Simulation summary

Q: What does hybrid DFT (HSE06) give for NiMnBa₂As₂N (P1, #1) (remark: doubtful)?
A: The maximum site-projected spin moment is 3.781 μ_B.

Q: What does DFT (r2SCAN) give for a neutral Sc vacancy (site 2 of 3) in Sc5Pd4Au (P4/mmm) (40-atom cell)?
A: The average displacement of first-nearest-neighbor atoms away from the defect site is 0.078 Å and the maximum host-atom displacement is 0.236 Å.

Task: estimate the TASK result for the (0 0 1) facet of GaBa₂Se (Cmcm, #63) (9.1 Å thick film).
Answer: work function φ 1.32 eV

Task: estimate the DFT (r2SCAN) result for the neutral point defect Ru_Si in Ru₅Si₃ (P6₃/mcm, #193) (32-atom supercell).
Answer: average displacement of first-nearest-neighbor atoms away from the defect site 0.178 Å and maximum host-atom displacement 1.197 Å

Task: estimate the hybrid DFT (HSE06) result for the (101̄1) facet of SnAu₂Sb₂ (R3̄m, #166) (10.6 Å thick film) (remark: doubtful: it includes the strain energy of another functional's geometry).
Answer: surface formation energy 0.62 J/m^2

Task: estimate the r2SCAN-L result for a neutral In interstitial in In5AlN5As (P3m1) (36-atom cell).
Answer: calculated highest occupied to lowest unoccupied eigenvalue gap 0.000 eV

Task: estimate the vdW-DF3-opt1 result for Cu₂AgI₄ (P4̄2m, #111).
Answer: average DOS within approximately ±0.4 eV of the Fermi level 0.774 states/eV per atom

Q: What does hybrid DFT (HSE06) give for a thin (110)-oriented layer of Zn₂ZrMg (thickness of about 9 Å, with substitution of the outermost Mg by Li)?
A: The calculated band gap is 0.00 eV.

Q: What does hybrid DFT (HSE06) give for the point defect Cd_Sc (site 3 of 3) in Al₂In₃Sc₃N₈ (C2, #5) (1 out of 6)?
A: The calculated largest energy gap near the Fermi level is 2.632 eV and the calculated highest occupied to lowest unoccupied eigenvalue gap is 0.000 eV.

Task: estimate the r2SCAN+SOC result for the point defect Nb_Ta (site 4 of 4) in a sheet of WTa₄Se₁₀ (1 out of 8).
Answer: average DOS within approximately ±0.4 eV of the Fermi level 0.419 states/eV per atom

Q: What does SevenNet-0 (machine-learned potential) give for the (112̄0) facet of CuMg₂Ca₂ (R3̄m, #166) (5.2 Å thick film)?
A: The surface formation energy is 0.41 J/m^2.

Q: What does r2SCAN-L give for Tl₄SSe (P1̄, #2)?
A: The average DOS within approximately ±0.4 eV of the Fermi level is 0.073 states/eV per atom.